Calculated properties

gallium(III) arsenide, substitutional Cu impurity at the Ga site, charge -2
functional: DFT (PBEsol)
Cu self-force constant (same in all directions): 7.0 eV/Å²